DFT results

We ran r²SCAN+U on PbBiFeTiO6 in No. 146 and found that its calculated lowest direct bandgap is 2.35 eV and its calculated energy gap including spin-orbit interaction is 2.30 eV.
We ran HSE06 hybrid DFT on Y6MgC3S4 in No. 166 and found that its calculated lowest direct bandgap is 0.95 eV, its calculated density is 4.57 g cm⁻³ and its E_compound − E_competing phases is 23 meV atom⁻¹.
When K4Ag2InAlAs4 in No. 12 is calculated with r2SCAN meta-GGA, the calculated lowest direct bandgap is 0.87 eV.
When YbTa2O6 in No. 62 is calculated with HSE06 hybrid DFT, the calculated lowest direct bandgap is 0.93 eV.
We ran HSE06 hybrid DFT on ZnPt2O5 in No. 31 and found that its calculated lowest direct bandgap is 2.14 eV, its calculated density is 10.30 g cm⁻³ and its E_compound − E_competing phases is 24 meV atom⁻¹.
When Li2In2TeS3 in C2 is calculated with HSE06 hybrid DFT, the calculated lowest direct bandgap is 2.75 eV.
When BaWO3F2 in No. 59 is calculated with HSE06 hybrid DFT, the calculated lowest direct bandgap is 5.06 eV, the calculated energy gap including spin-orbit interaction is 5.03 eV, the calculated density is 6.55 g cm⁻³ and the E_compound − E_competing phases is 108 meV atom⁻¹.
We ran r²SCANh on Ba3Nb5O14N in No. 7 and found that its calculated lowest direct bandgap is 2.22 eV, its calculated energy gap including spin-orbit interaction is 2.20 eV, its calculated density is 5.71 g cm⁻³ and its E_compound − E_competing phases is 35 meV atom⁻¹.
We ran HSE06 hybrid DFT on calcite-type GaBO3 in R-3c and found that its calculated lowest direct bandgap is 6.26 eV and its calculated energy gap including spin-orbit interaction is 6.25 eV.
When WSi2N4 in P63/mmc is calculated with r2SCAN meta-GGA, the calculated lowest direct bandgap is 2.90 eV.
When Cd2GeSiP4 in No. 82 is calculated with HSE06 hybrid DFT, the calculated lowest direct bandgap is 2.08 eV.
We ran HSE06 hybrid DFT on Te5S in No. 5 and found that its calculated lowest direct bandgap is 1.62 eV, its calculated density is 5.22 g cm⁻³ and its E_compound − E_competing phases is 26 meV atom⁻¹.